Relaxed structures from a DFT study of these cases:
- bulk tetragonal (P4mm) PbZr0.5Ti0.5O3; ordered alloy, stress-free
- bulk fcc Al; stress-free
- a shorted capacitor of tetragonal (P4mm) PbZr0.5Ti0.5O3 (001) between Al(001) electrodes; 16 cation planes thick, ending in (Zr,Ti)O2 below and PbO above, ordered alloy, fcc Al strained to fit the film, abrupt single-domain model

They can include metastable forms, forms that only their symmetry keeps from distorting, and reference structures, such as a clean host or a free molecule. Many lattices were held, and may come from another functional. Learned potentials proposed many of the starting structures, and made any amorphous part.

A periodic stack of film and electrode (20 Al, 48 O, 16 Pb, 8 Ti and 8 Zr atoms), relaxed in r2SCAN+rVV10 with its third lattice vector free, with forces of up to 0.23 eV/Å left:
100
Lattice="5.6398 0 0 0 5.6398 0 -1.4099 -1.4099 45.6152" pbc="T T T"
Pb 2.781 2.848 0.056
Pb 0.028 5.601 0.056
O 4.27 1.45 1.566
O 1.373 1.467 1.576
O 1.358 4.178 1.584
O 4.287 4.192 1.576
Zr 2.809 -0.011 1.963
Ti -0.035 2.785 1.996
O -0.092 2.728 3.732
O 2.728 -0.092 3.921
Pb -0.092 -0.092 4.368
Pb 2.728 2.728 4.368
O 1.269 1.366 5.883
O 4.186 1.366 5.885
O 1.269 4.089 5.882
O 4.186 4.089 5.883
Zr 2.728 -0.092 6.258
Ti -0.092 2.728 6.298
O -0.092 2.728 8.034
O 2.728 -0.092 8.219
Pb -0.092 -0.092 8.664
Pb 2.728 2.728 8.664
O 1.269 1.366 10.18
O 4.186 1.366 10.18
O 1.269 4.089 10.18
O 4.186 4.089 10.18
Zr 2.728 -0.092 10.553
Ti -0.092 2.728 10.594
O -0.092 2.728 12.331
O 2.728 -0.092 12.514
Pb -0.092 -0.092 12.96
Pb 2.728 2.728 12.96
O 1.269 1.366 14.475
O 4.186 1.366 14.475
O 1.269 4.089 14.476
O 4.186 4.089 14.475
Zr 2.728 -0.092 14.849
Ti -0.092 2.728 14.889
O -0.092 2.728 16.626
O 2.728 -0.092 16.811
Pb -0.092 -0.092 17.256
Pb 2.728 2.728 17.256
O 1.269 1.366 18.771
O 4.186 1.366 18.771
O 1.269 4.089 18.772
O 4.186 4.089 18.771
Zr 2.728 -0.092 19.147
Ti -0.092 2.728 19.185
O -0.092 2.728 20.922
O 2.728 -0.092 21.108
Pb -0.092 -0.092 21.548
Pb 2.728 2.728 21.548
O 1.269 1.366 23.063
O 4.186 1.366 23.065
O 1.269 4.089 23.052
O 4.186 4.089 23.063
Zr 2.728 -0.092 23.444
Ti -0.092 2.728 23.468
O -0.112 2.708 25.207
O 2.634 -0.185 25.404
Pb -0.206 -0.26 25.836
Pb 2.56 2.614 25.836
O 4.05 1.23 27.319
O 1.165 1.25 27.339
O 1.151 3.971 27.333
O 4.07 3.985 27.339
Zr 2.591 -0.229 27.717
Ti -0.257 2.563 27.718
O -0.263 2.557 29.467
O 2.485 -0.335 29.735
Pb -0.5 -0.827 30.44
Pb 1.992 2.32 30.44
Al 2.351 -0.469 31.506
Al 0.502 0.731 32.949
Al 3.551 3.321 32.949
Al 0.643 3.463 32.915
Al 2.018 -0.802 34.768
Al -0.872 -0.896 34.892
Al -0.949 1.871 34.925
Al 1.924 1.948 34.892
Al 0.436 0.403 36.923
Al 3.232 0.412 36.942
Al 0.425 3.245 36.857
Al 3.223 3.255 36.923
Al 1.714 -1.106 38.944
Al -1.085 -1.101 39.034
Al -1.089 1.731 39.002
Al 1.719 1.734 39.034
Al 3.07 0.25 40.924
Al 0.265 0.245 40.953
Al 0.256 3.076 40.971
Al 3.065 3.085 40.953
O 0.163 0.244 42.804
O 3.036 0.216 42.774
O 0.126 2.946 42.822
O 3.064 2.983 42.804
Zr 1.575 -1.244 43.291
Ti -1.248 1.572 43.266
O -1.3 1.52 45.009
O 1.426 -1.394 45.23

A periodic stack of film and electrode (20 Al, 48 O, 16 Pb, 8 Ti and 8 Zr atoms), relaxed in r2SCAN+rVV10 with its third lattice vector free:
100
Lattice="5.6398 0 0 0 5.6398 0 -1.4099 -1.4099 45.1806" pbc="T T T"
Pb 5.624 0.159 0.076
Pb 2.979 2.804 0.076
O 1.35 1.455 1.653
O 4.283 1.463 1.691
O 1.363 4.183 1.65
O 4.275 4.17 1.653
Zr 2.812 -0.008 1.939
Ti 0.036 2.856 2.049
O 0.029 2.849 3.801
O 2.816 -0.003 3.918
Pb 0.015 0.016 4.306
Pb 2.835 2.835 4.306
O 1.372 1.469 5.877
O 4.289 1.469 5.87
O 1.372 4.192 5.885
O 4.289 4.192 5.877
Zr 2.831 0.011 6.186
Ti 0.011 2.831 6.25
O 0.011 2.831 8.01
O 2.831 0.011 8.175
Pb 0.011 0.011 8.549
Pb 2.831 2.831 8.549
O 1.372 1.469 10.118
O 4.289 1.469 10.119
O 1.372 4.192 10.118
O 4.289 4.192 10.118
Zr 2.831 0.011 10.427
Ti 0.011 2.831 10.492
O 0.011 2.831 12.251
O 2.831 0.011 12.42
Pb 0.011 0.011 12.793
Pb 2.831 2.831 12.793
O 1.372 1.469 14.362
O 4.289 1.469 14.363
O 1.372 4.192 14.363
O 4.289 4.192 14.362
Zr 2.831 0.011 14.671
Ti 0.011 2.831 14.737
O 0.011 2.831 16.496
O 2.831 0.011 16.664
Pb 0.011 0.011 17.038
Pb 2.831 2.831 17.038
O 1.372 1.469 18.608
O 4.289 1.469 18.608
O 1.372 4.192 18.608
O 4.289 4.192 18.608
Zr 2.831 0.011 18.917
Ti 0.011 2.831 18.982
O 0.011 2.831 20.741
O 2.831 0.011 20.91
Pb 0.011 0.011 21.284
Pb 2.831 2.831 21.284
O 1.372 1.469 22.853
O 4.289 1.469 22.854
O 1.372 4.192 22.854
O 4.289 4.192 22.853
Zr 2.831 0.011 23.165
Ti 0.011 2.831 23.227
O 0.011 2.831 24.987
O 2.831 0.011 25.157
Pb 0.011 0.011 25.523
Pb 2.831 2.831 25.523
O 1.375 1.466 27.089
O 4.285 1.465 27.089
O 1.374 4.194 27.089
O 4.286 4.195 27.089
Zr 2.829 0.009 27.414
Ti 0.008 2.828 27.451
O 0.009 2.828 29.204
O 2.825 0.005 29.422
Pb 0 -0.005 29.719
Pb 2.815 2.82 29.719
O 1.358 1.469 31.226
O 4.289 1.469 31.241
O 1.355 4.175 31.238
O 4.289 4.178 31.226
Zr 2.818 -0.002 31.644
Ti -0.003 2.817 31.643
Al 1.39 1.404 34.115
Al 4.217 1.398 34.124
Al 1.398 4.217 34.131
Al 4.224 4.21 34.115
Al -0.025 -0.027 36.16
Al 2.796 -0.024 36.189
Al -0.024 2.796 36.185
Al 2.793 2.795 36.16
Al 1.378 1.365 38.228
Al 4.185 4.198 38.228
Al 4.18 1.36 38.298
Al 1.381 4.201 38.278
Al -0.043 2.777 40.229
Al -0.045 -0.05 40.306
Al 2.77 2.775 40.306
Al 2.768 -0.052 40.408
Al 1.277 1.442 42.149
Al 4.262 4.096 42.149
Al 4.14 1.321 42.808
Al 1.42 4.24 43.002
O 3.996 1.176 44.527
O 1.483 -1.336 44.747
